With r²SCAN, we obtain for Pb_Ta (11-fold site) in pentatantalum trisilicide in Fmmm, #69 (1 of 20 replaced) a density of states within about 0.4 eV of the Fermi energy of 0.370 states/eV per atom.